We ran DFT (r2SCAN) on rhombohedral Sc-Ni-Ir compound Sc₄NiIr₂ in R-3m, no. 166 and found that its plasma frequency is 4.12 eV, its rms Fermi velocity is 4.83 ×10⁵ m/s, its resistivity times mean free path is 14.4 ×10⁻¹⁶ Ω m², its lowest plasma frequency is 4.11 eV, its highest plasma frequency is 4.12 eV and its resistivity times mean free path along best axis is 14.2 ×10⁻¹⁶ Ω m².

When orthorhombic Co-Ni-Ga compound CoNi₅Ga₂ in Pbam, no. 55 is calculated with DFT (r2SCAN), the plasma frequency is 3.41 eV, the rms Fermi velocity is 2.96 ×10⁵ m/s, the resistivity times mean free path is 15.1 ×10⁻¹⁶ Ω m², the lowest plasma frequency is 3.21 eV, the highest plasma frequency is 3.54 eV and the resistivity times mean free path along best axis is 13.2 ×10⁻¹⁶ Ω m².

We ran DFT (r2SCAN) on monoclinic calcium nickel boride (CaNi₂B₂) in C2/c, no. 15 and found that its plasma frequency is 2.45 eV, its rms Fermi velocity is 3.70 ×10⁵ m/s, its resistivity times mean free path is 32.2 ×10⁻¹⁶ Ω m², its lowest plasma frequency is 1.39 eV, its highest plasma frequency is 3.02 eV and its resistivity times mean free path along best axis is 21.8 ×10⁻¹⁶ Ω m².

We ran r2SCAN+rVV10 on hexagonal lanthanum aluminum antimonide (La₆AlSb₂) in P-62m, no. 189 and found that its plasma frequency is 1.54 eV, its rms Fermi velocity is 2.38 ×10⁵ m/s, its resistivity times mean free path is 57.4 ×10⁻¹⁶ Ω m², its lowest plasma frequency is 1.21 eV, its highest plasma frequency is 2.05 eV and its resistivity times mean free path along best axis is 35.9 ×10⁻¹⁶ Ω m².

When CsNaSb2 in Pnma is calculated with r2SCAN+rVV10, the plasma frequency is 1.00 eV, the rms Fermi velocity is 3.08 ×10⁵ m/s, the resistivity times mean free path is 169 ×10⁻¹⁶ Ω m², the lowest plasma frequency is 0.63 eV, the highest plasma frequency is 1.45 eV and the resistivity times mean free path along best axis is 90.0 ×10⁻¹⁶ Ω m².

We ran DFT (r2SCAN) on orthorhombic Sr-Au compound Sr₂Au in Pnma, no. 62 and found that its plasma frequency is 2.26 eV, its rms Fermi velocity is 2.97 ×10⁵ m/s, its resistivity times mean free path is 31.6 ×10⁻¹⁶ Ω m², its lowest plasma frequency is 1.93 eV, its highest plasma frequency is 2.60 eV and its resistivity times mean free path along best axis is 25.6 ×10⁻¹⁶ Ω m².

When orthorhombic zirconium rhodium silicide (ZrRh₄Si₂) in Pnma, no. 62 is calculated with DFT (r2SCAN), the plasma frequency is 1.85 eV, the rms Fermi velocity is 1.97 ×10⁵ m/s, the resistivity times mean free path is 30.7 ×10⁻¹⁶ Ω m², the lowest plasma frequency is 1.19 eV, the highest plasma frequency is 2.33 eV and the resistivity times mean free path along best axis is 21.5 ×10⁻¹⁶ Ω m².

When orthorhombic Y-Ni-Zn compound Y₂NiZn₃ in Pmm2, no. 25 is calculated with DFT (r2SCAN), the plasma frequency is 4.65 eV, the rms Fermi velocity is 4.77 ×10⁵ m/s, the resistivity times mean free path is 11.5 ×10⁻¹⁶ Ω m², the lowest plasma frequency is 4.18 eV, the highest plasma frequency is 5.12 eV and the resistivity times mean free path along best axis is 9.63 ×10⁻¹⁶ Ω m².

We ran DFT (r2SCAN) on monoclinic Ni-Pd-Cu compound Ni₄PdCu₃ in P2/c, no. 13 and found that its plasma frequency is 5.28 eV, its rms Fermi velocity is 3.78 ×10⁵ m/s, its resistivity times mean free path is 10.3 ×10⁻¹⁶ Ω m², its lowest plasma frequency is 5.24 eV, its highest plasma frequency is 5.31 eV and its resistivity times mean free path along best axis is 9.86 ×10⁻¹⁶ Ω m².

When cubic Y-Zr-Al compound YZrAl₄ in F-43m, no. 216 is calculated with DFT (r2SCAN), the plasma frequency is 2.74 eV, the rms Fermi velocity is 4.25 ×10⁵ m/s and the resistivity times mean free path is 28.0 ×10⁻¹⁶ Ω m².

We ran DFT (r2SCAN) on triclinic Pd-Cu-Ga compound Pd₄Cu₂Ga in P1, no. 1 and found that its plasma frequency is 4.53 eV, its rms Fermi velocity is 5.41 ×10⁵ m/s, its resistivity times mean free path is 13.9 ×10⁻¹⁶ Ω m², its lowest plasma frequency is 4.23 eV, its highest plasma frequency is 4.89 eV and its resistivity times mean free path along best axis is 12.4 ×10⁻¹⁶ Ω m².

We ran DFT (r2SCAN) on tetragonal Ba-La-In compound BaLa₅In₄ in P4/mmm, no. 123 and found that its plasma frequency is 2.28 eV, its rms Fermi velocity is 3.32 ×10⁵ m/s, its resistivity times mean free path is 38.2 ×10⁻¹⁶ Ω m², its lowest plasma frequency is 0.96 eV, its highest plasma frequency is 2.70 eV and its resistivity times mean free path along best axis is 27.7 ×10⁻¹⁶ Ω m².

When monoclinic Sc₆GeTe₂Se₃ in C2/m, no. 12 is calculated with DFT (r2SCAN), the plasma frequency is 3.04 eV, the rms Fermi velocity is 3.96 ×10⁵ m/s, the resistivity times mean free path is 22.1 ×10⁻¹⁶ Ω m², the lowest plasma frequency is 2.87 eV, the highest plasma frequency is 3.35 eV and the resistivity times mean free path along best axis is 19.0 ×10⁻¹⁶ Ω m².

When Th7Co3 in P63mc is calculated with DFT (r2SCAN), the plasma frequency is 2.00 eV, the rms Fermi velocity is 1.85 ×10⁵ m/s, the resistivity times mean free path is 24.7 ×10⁻¹⁶ Ω m², the lowest plasma frequency is 1.84 eV, the highest plasma frequency is 2.08 eV and the resistivity times mean free path along best axis is 23.6 ×10⁻¹⁶ Ω m².

We ran DFT (r2SCAN) on PrMg2Ni9 in R-3m and found that its plasma frequency is 3.23 eV, its rms Fermi velocity is 2.81 ×10⁵ m/s, its resistivity times mean free path is 15.1 ×10⁻¹⁶ Ω m², its lowest plasma frequency is 2.92 eV, its highest plasma frequency is 3.38 eV and its resistivity times mean free path along best axis is 14.1 ×10⁻¹⁶ Ω m².

We ran DFT (r2SCAN) on monoclinic silver palladium selenide (Ag₅PdSe₅) in C2/m, no. 12 and found that its plasma frequency is 4.00 eV, its rms Fermi velocity is 6.13 ×10⁵ m/s, its resistivity times mean free path is 19.7 ×10⁻¹⁶ Ω m², its lowest plasma frequency is 2.90 eV, its highest plasma frequency is 5.17 eV and its resistivity times mean free path along best axis is 12.9 ×10⁻¹⁶ Ω m².